First-principles data

nitrogen on the oxygen site near the interface of a-Al₂O₃ on a-InGaZnO₄, 6.6 Å into the amorphous InGaZnO4 from interface 2, at a site bonded to 2 Ga + 1 In + 1 Zn
functional: hybrid DFT (HSE06)
remark: one site in one model
net spin moment of the cell at charge -1: 0.00 Bohr magnetons
d(N–Ga), shortest bond of the N atom, q = -1: 1.885 Å
atomic charge of N in the intrinsic atomic orbital basis, charge state -1: -1.09 e

the reaction Ir(acac)2* → Ir(acac)* + acac* on Ir(100), acac: acetylacetonate
functional: r²SCAN+rVV10//rev-vdW-DF2
remark: this method puts whole depositions too far uphill
ΔEr (each adsorbed species calculated separately): -0.44 eV

Cl diffusion along the Σ3(111)[1-10] symmetric tilt GB in fcc Cu
functional: DFT (PBEsol)
remark: the same calculation in r2SCAN missed its lab check
relative energy of substitutional Cl, referenced to the most stable Cl state there: 0.00 eV
ΔE(Cl_Cu–V_Cu) vs. the lowest-energy Cl configuration there: 0.46 eV

gas-phase AlH₂(C₂H₅)···BH₃ adduct formed prior to ligand exchange to AlH₃ and BH₂CH₂CH₃, singlet
functional: ωB97X-D3(BJ)
separation of the boron and carbon atoms between which the reaction forms a bond: 3.52 Å
Mayer bond index of the B-C bond that the reaction creates: 0.00